Simulation summary

Be3P2 (space group P42/nmc)
functional: AFQMC on cohesion (against r2SCAN)
ΔE_coh (AFQMC − DFT): -0.09 eV per atom

CsZnN (space group Cmcm)
functional: AFQMC on cohesion (against r2SCAN)
ΔE_coh (AFQMC − DFT): -0.06 eV per atom

LiCaBO3 (space group P-1)
functional: AFQMC on cohesion (against r2SCAN)
ΔE_coh (AFQMC − DFT): -0.08 eV per atom

BeSO4 (space group I-4)
functional: AFQMC on cohesion (against r2SCAN)
ΔE_coh (AFQMC − DFT): -0.08 eV per atom